Calculated properties

ScTiO (P4/nmm) | HSE06 | K0 161 GPa
KBr2 (C2/m, monoclinic), (100) biaxial strain, ε = +1.5% | HSE06 | cell volume per atom 43.2 Å³/atom
NaCl-type sodium bromide, +1% strain applied along the [110] axis | rSCAN | harmonic mean of the directional hole effective masses 1.161 m_0
Ta2Ru (I4/mmm) | WC | cell volume per atom 16.3 Å³/atom
RhKCs2F6 (Fm-3m, cubic) | PBE0 | calculated minimum direct band gap 5.239 eV
Sn2Rh2CaSr (Imma, orthorhombic) | HSE06 | formation energy from the elements -0.75 eV atom⁻¹
Al2Cu2Se3S (Pm, monoclinic) | PBEsol | static dielectric constant ε0 7.1
VInCaF6 (P312, trigonal), -0.75% strain applied along the [0001] axis | PBEsol | cell volume per atom 17.4 Å³/atom
HOF (P2_12_12_1, orthorhombic), external pressure of 4 GPa | r²SCAN+D3(BJ) | cell volume per atom 7.9 Å³/atom
TiMn2Ga (Fm-3m), +1.2% biaxial strain in the (001) plane | r²SCAN+rVV10 (remark: doubtful) | magnetic moment 1.19 μB/atom
TlRbCs2Cl4 (I4/mmm, tetragonal) | HSE06+BSE | binding energy E_bind of the lowest momentum-direct exciton 1.243 eV | E_opt (first bright exciton) 3.737 eV | refractive index at λ = 589 nm from the Bethe–Salpeter equation 1.871
AlB2N3 (Imm2, orthorhombic), external pressure of 8 GPa | PBEsol (remark: without LO-TO splitting) | highest phonon wavenumber at q = 0 (without LO–TO splitting) 974 1/cm
Al2TiInSb4 (I-4, tetragonal) | PBEsol (remark: without LO-TO splitting) | highest phonon wavenumber at q = 0 (without LO–TO splitting) 299 1/cm
Cu2Te2S (C2/m, monoclinic), +3% biaxial strain parallel to (001), zero out-of-plane strain | vdW-DF-cx | electronic DOS in a window of about ±0.2 eV centered on the Fermi energy 0.497 states/eV per atom | strain energy per atom 16.35 meV/atom | mean biaxial stress (tension positive) 3.615 GPa
CaSrCl4 (P4/mmm, tetragonal) | r²SCAN (remark: doubtful: the cell and its end members may not have kept one structure) | SrCl2–CaCl2 mixing energy (Fm-3m endmembers as reference) 7.283 meV/atom
Sc2Y (R-3m, rhombohedral) | HSE06 | electronic DOS in a window of about ±0.2 eV centered on the Fermi energy 1.508 states/eV per atom | ⟨vF⟩ 2.321 10⁵ m/s